First-principles data

When cubic strontium fluoride is calculated with HSE06, the theoretical bandgap is 9.02 eV. When HfZr2TiO8 (space group I-42m, No. 121) is calculated with TASK, the theoretical minimum direct band gap is 4.619 eV. When Ca2Mg3InZn6 (space group I4mm) is calculated with PET-OMAD-S (machine-learned potential), the highest zone-center phonon frequency of the computed cell is 236.6 1/cm. We ran BEEF-vdW on YAg2Si2 (space group Fmmm, No. 69) and found that its DOS within ~0.4 eV of E_F is 0.237 states/eV per atom.